Computed values

[ωB97M-V/SMD//B3LYP-D4 with no outer waters] aqueous [Ge(C3H2O4)(OH)3(H2O)]⁻, distorted octahedral, singlet, ligand bound by 2 carboxyl O; ligand, in any protonation state: malonate: min. WBI, Ge–O(ligand carboxyl) = 0.47, highest Ge–O(carboxyl) Wiberg bond order = 0.48, Ge–OH Wiberg bond index = 0.66, Ge–O(water) Wiberg bond order = 0.24
[ωB97M-V/SMD//B3LYP-D4 with no outer waters] [Ge(C2H3O2)(C2H4O2)(OH)3](aq), trigonal bipyramidal, singlet, ligand bound by 2 carboxyl O, protonated at carboxyl O; ligand, in any protonation state: acetate: min. WBI, Ge–O(ligand carboxyl) = 0.31, highest Ge–O(carboxyl) Wiberg bond order = 0.54, lowest Ge–hydroxide bond order (Wiberg) = 0.72, max. WBI(Ge–OH) = 0.77